DFT results

[r2SCAN+D3(BJ)] Zr2SnPtSe8 [P3m1], biaxially strained by +3% in the (0001) plane, cell otherwise fixed: softest optical mode frequency at q = 0 (negative if unstable) = 13.94 cm-1
[SCAN] YScAl2N4 [P2/m]: me* = 0.37 m₀